Computed values

| Crystal | Case | Theory | Remark | Mean optical permittivity |
|---|---|---|---|---|
| monoclinic Hf0.5Zr0.5O2, space group P21/c, doped with praseodymium (12.5% of cation sites) and containing 3.12% compensating oxygen vacancies | no applied stress, one SQS realization with cell contents Hf14Zr14Pr4O62 | DFT-LDA | not checked against measurements | 5.04 |
| polar orthorhombic (Pca21) HfO2 with La on 6.25% of the cation sites and compensating vacancies on 1.56% of the O sites, with the dopants filling adjacent cation planes in turn, normal to the polar phase's c axis | stress-free, Hf30La2O63 cell | DFT (PBEsol) | not checked against measurements | 5.13 |